DFT results

With HISS, we obtain for an O vacancy with added NH near the a-HfO2/a-InGa3Zn2O8 interface (0.7 Å into the amorphous InGa3Zn2O8 from interface 1) (remark: one site in one model; a nearby site is lower; a lower state of another sort isn't counted; a lower structure may be missing; the passivant doesn't stay bonded at the defect; the defect moves or rebonds away from this site; includes a wider rearrangement of the stack; not checked against measurements) an E_bind(NH) (relative to the isolated radical, Fermi energy at the VBM of amorphous InGa3Zn2O8, positive if exothermic) of 13.85 eV and a BE vs. free NH radical (mid-gap E_F in a-InGa3Zn2O8, positive = bound) of 6.23 eV.

Calculations on a V_O+NH defect near the interface of orthorhombic-phase HfO2(100) on amorphous SiO2 (0.7 Å into the orthorhombic HfO2 from interface 1) with DFT-HSE06 (remark: one site in one model; a lower state of another sort isn't counted; the passivant doesn't stay bonded at the defect; its depth differs with its charge; not checked against measurements) yield an E_bind (>0 = bound) relative to free NH•, charge +2 before and after of 2.06 eV.

With DFT-HSE06, we obtain for a V_O+NH defect near the interface of a-Al2O3 on β-Ga2O3(-201) (1.1 Å into the amorphous Al2O3 from interface 1) (remark: one site in one model; not checked against measurements) an E_bind (>0 = bound) relative to free NH•, charge 0 before and after of 7.10 eV and a binding energy (positive if bound) relative to a free NH radical (Fermi level at the CBM of β-Ga2O3) of 7.10 eV.